First-principles data

Crystal & Symmetry & Theory & Result \\
\hline
hP16-tungsten triboride & No. 194 & r2SCAN & G 254 GPa; E 594 GPa; ν 0.17; ρ 9.81 g/cc; B 298 GPa; universal anisotropy factor A_U 0.17 \\
K2CeCdO4 & P2/m & r2SCAN & average volume of potassium atoms by Bader partitioning 18.4 Å³; average volume of cerium atoms by Bader partitioning 15.9 Å³; average volume of cadmium atoms by Bader partitioning 15.6 Å³; average volume of oxygen atoms by Bader partitioning 15.2 Å³ \\